## gas-phase formation of SiHCl(CH<sub>3</sub>)<sub>2</sub> and GeH<sub>3</sub>CH<sub>3</sub> from SiCl(CH<sub>3</sub>)<sub>3</sub> and GeH<sub>4</sub> via ligand exchange
ωB97X-D3(BJ) results
entropy of reaction at 298 K and 1 bar: 25.0 J/(mol K)
ΔZPVE from reactants to products: 3.7 kJ/mol

## protolytic elimination of HCl from ScCl₂F + HF to form ScClF₂ in the gas phase
ωB97X-D3(BJ) results
entropy of reaction at 298 K and 1 bar: 3.3 J/(mol K)
ΔZPVE from reactants to products: -4.9 kJ/mol

## protolytic elimination of CH<sub>4</sub> from Ga(CH<sub>3</sub>)<sub>2</sub>I + HI to form Ga(CH<sub>3</sub>)I<sub>2</sub> in the gas phase
ωB97X-D3(BJ) results
entropy of reaction at 298 K and 1 bar: -8.8 J/(mol K)
ΔZPVE from reactants to products: 11.4 kJ/mol

## the gas-phase silylation Pt(CH3)2(cod) + SiHCl3 → Pt(SiCl3)(CH3)(cod) + CH4, cod: 1,5-cyclooctadiene
ωB97X-D3(BJ) results
entropy of reaction at 298 K and 1 bar: -25.9 J/(mol K)
ΔZPVE from reactants to products: 1.5 kJ/mol

## gas-phase reaction NbCl5(NMe3) → NbCl5 + NMe3
PBE0-D3(BJ) results
remark: not checked against measurements
reaction entropy at 298 K and 1 bar: 157 J/(mol K)

## gas-phase formation of HfH<sub>3</sub>Cl and AlH<sub>2</sub>Cl from HfH<sub>2</sub>Cl<sub>2</sub> and AlH<sub>3</sub> via ligand exchange
ωB97X-D3(BJ) results
entropy of reaction at 298 K and 1 bar: 9.2 J/(mol K)
ΔZPVE from reactants to products: 0.8 kJ/mol

## gas-phase oxidative addition Ru(cymene) + Si2H6 → Ru(cymene)(SiH3)2, cymene: p-cymene
ωB97X-D3(BJ) (ωB97X-V for some structures) results
remark: a species has a lower, rearranged form; a species is a high-lying triplet, not what would really form
entropy of reaction at 298 K and 1 bar: -164.3 J/(mol K)
ΔZPVE from reactants to products: 8.7 kJ/mol

## gas-phase reaction Ti(C5Me5)H3 → Ti(C5Me5)H2 + H
PBE0-D3(BJ) results
remark: not checked against measurements; a structure keeps a stray imaginary mode
reaction entropy at 298 K and 1 bar: 134 J/(mol K)

## the gas-phase oxidative addition Co(CO)3 + HBr → CoHBr(CO)3
ωB97X-D3(BJ) results
remark: the path may end in a higher isomer of the product
entropy of reaction at 298 K and 1 bar: -132.5 J/(mol K)
ΔZPVE from reactants to products: 7.4 kJ/mol

## gas-phase reaction MgCp(NMe2) → MgCp + NMe2
PBE0-D3(BJ) results
remark: not checked against measurements
reaction entropy at 298 K and 1 bar: 155 J/(mol K)

## gas-phase abstraction Cu(dmap)2 + OH → Cu(CH<sub>3</sub>N(CH<sub>3</sub>)CHCH(CH<sub>3</sub>)O)(dmap) + H<sub>2</sub>O, dmap: 1-dimethylamino-2-propoxide
ωB97X-D3(BJ) results
entropy of reaction at 298 K and 1 bar: 18.7 J/(mol K)
ΔZPVE from reactants to products: -1.9 kJ/mol

## gas-phase reaction CoCp(CO)2 + SiCl(OSiH3)3 → CoCl(CO)2 + Si(OSiH3)3(cyclo[CHCHCHCHCH]), second reactant: a molecular model of a chloride; surface modeled: silica
ωB97X-D3(BJ) results
entropy of reaction at 298 K and 1 bar: 20.4 J/(mol K)

## gas-phase reaction Pt(acac)2 + SiH<sub>2</sub>Cl<sub>2</sub> → PtH(acac) + SiHCl<sub>2</sub>OC(CH<sub>3</sub>)(CHC(CH<sub>3</sub>)(O)), acac: acetylacetonate
ωB97X-D3(BJ) results
entropy of reaction at 298 K and 1 bar: 54.8 J/(mol K)
ΔZPVE from reactants to products: -5.3 kJ/mol

## protolytic elimination of HCl from MoOCl<sub>3</sub> + HCOOH to form MoO(HCOO)Cl<sub>2</sub> in the gas phase
ωB97X-D3(BJ) results
entropy of reaction at 298 K and 1 bar: -42.9 J/(mol K)
ΔZPVE from reactants to products: -9.2 kJ/mol

## protolytic elimination of HF from RuF₅ + H₂O₂ to form Ru(OOH)F₄ in the gas phase
ωB97X-D3(BJ) results
entropy of reaction at 298 K and 1 bar: -7.7 J/(mol K)
ΔZPVE from reactants to products: -6.6 kJ/mol

## the gas-phase protolysis Sn(N(CH3)2)4 + CH3OH → Sn(N(CH3)2)3(CH3O) + HN(CH3)2
ωB97X-D3(BJ) results
entropy of reaction at 298 K and 1 bar: 31.4 J/(mol K)
ΔZPVE from reactants to products: 2.5 kJ/mol

## the gas-phase ligand exchange Ni(CH2CHCH2)Cp + SiF4 → NiCpF + SiF3CH2CHCH2
ωB97X-D3(BJ) results
entropy of reaction at 298 K and 1 bar: 56.0 J/(mol K)
ΔZPVE from reactants to products: -4.6 kJ/mol

## gas-phase reaction Mn(OAc)2 → Mn(OAc) + OAc
PBE0-D3(BJ) results
remark: not checked against measurements
reaction entropy at 298 K and 1 bar: 171 J/(mol K)

## the gas-phase protolysis Al(CH3)2Cl + CH3CH2OH → Al(CH3CH2O)(CH3)2 + HCl
ωB97X-D3(BJ) results
entropy of reaction at 298 K and 1 bar: -16.6 J/(mol K)
ΔZPVE from reactants to products: -10.4 kJ/mol

## gas-phase reaction Ru(Me-amd)3 + H2O → Ru(OH)(Me-amd)2 + HMe-amd, Me-amd: N,N'-dimethylacetamidinato
PBE0-D3(BJ) results
remark: not checked against measurements
reaction entropy at 298 K and 1 bar: 64 J/(mol K)

## gas-phase protolytic ligand exchange between IrCl(CO)<sub>3</sub> and HN(CH<sub>3</sub>)<sub>2</sub> forming Ir(N(CH<sub>3</sub>)<sub>2</sub>)(CO)<sub>3</sub> and HCl
ωB97X-D3(BJ) results
entropy of reaction at 298 K and 1 bar: -30.0 J/(mol K)
ΔZPVE from reactants to products: -11.7 kJ/mol

## the gas-phase protolysis WF6 + CH3C(O)OH → W(CH3C(O)O)F5 + HF
ωB97X-D3(BJ) results
entropy of reaction at 298 K and 1 bar: -3.7 J/(mol K)
ΔZPVE from reactants to products: -9.3 kJ/mol

## bimolecular gas-phase addition step HCOOH + WOF<sub>4</sub> → W(HCOO)(OH)F<sub>4</sub>
ωB97X-D3(BJ) results
remark: a species has a lower isomer
entropy of reaction at 298 K and 1 bar: -137.8 J/(mol K)
ΔZPVE from reactants to products: -3.2 kJ/mol

## gas-phase proton-transfer ligand exchange between AlH(CH₃)₂ and (CH₃)₂NNH₂ forming AlH(CH₃N(CH₃)NH)(CH₃) + CH₄
ωB97X-D3(BJ) results
entropy of reaction at 298 K and 1 bar: -47.9 J/(mol K)
ΔZPVE from reactants to products: 0.0 kJ/mol

## protolytic elimination of CH<sub>4</sub> from W(CH<sub>3</sub>)<sub>6</sub> + N<sub>2</sub>H<sub>4</sub> to form W(NH<sub>2</sub>NH)(CH<sub>3</sub>)<sub>5</sub> in the gas phase
ωB97X-D3(BJ) results
entropy of reaction at 298 K and 1 bar: -36.7 J/(mol K)
ΔZPVE from reactants to products: 0.2 kJ/mol

## the gas-phase abstraction Al(CH3CH(CH3)O)(CH3)2 + NH2 → Al(CH3C(CH3)O)(CH3)2 + NH3
ωB97X-D3(BJ) results
entropy of reaction at 298 K and 1 bar: 3.8 J/(mol K)
ΔZPVE from reactants to products: 3.3 kJ/mol

## gas-phase conversion of RuCl₄ to Ru(SiHCl₂)Cl₃ via silylation by SiH₂Cl₂ with release of HCl
ωB97X-D3(BJ) results
remark: a ground state's spin is unsure
entropy of reaction at 298 K and 1 bar: 3.4 J/(mol K)
ΔZPVE from reactants to products: -4.2 kJ/mol

## gas-phase formation of SiHCl<sub>2</sub>F and SiClF<sub>3</sub> from SiHCl<sub>3</sub> and SiF<sub>4</sub> via ligand exchange
ωB97X-D3(BJ) results
entropy of reaction at 298 K and 1 bar: 21.0 J/(mol K)
ΔZPVE from reactants to products: -0.4 kJ/mol

## vapor-phase conversion of NbCl<sub>5</sub> and GeH<sub>3</sub> into NbCl<sub>4</sub> and GeH<sub>3</sub>Cl by an abstraction mechanism
ωB97X-D3(BJ) results
entropy of reaction at 298 K and 1 bar: 19.6 J/(mol K)
ΔZPVE from reactants to products: 7.1 kJ/mol

## reaction of gaseous SiH<sub>2</sub>Cl<sub>2</sub> with Si(CH<sub>3</sub>)<sub>3</sub>(N(CH<sub>3</sub>)<sub>2</sub>) to give SiHCl<sub>2</sub>N(CH<sub>3</sub>)<sub>2</sub> and SiH(CH<sub>3</sub>)<sub>3</sub>
ωB97X-D3(BJ) results
entropy of reaction at 298 K and 1 bar: 2.7 J/(mol K)
ΔZPVE from reactants to products: 1.5 kJ/mol

## the gas-phase reaction MoOCl4 + Si(OCH3)(OSiH3)3 → MoO(CH3O)Cl3 + SiCl(OSiH3)3, second reactant: a molecular model of a methoxy group; surface modeled: silica
ωB97X-D3(BJ) results
entropy of reaction at 298 K and 1 bar: -0.1 J/(mol K)

## reaction Pt(CH3C5H4)(CH3)3 + SiH<sub>2</sub>Cl<sub>2</sub> → PtCl(CH3C5H4)(CH3)2 + SiH<sub>2</sub>ClCH<sub>3</sub> in the gas phase
ωB97X-D3(BJ) results
entropy of reaction at 298 K and 1 bar: 3.7 J/(mol K)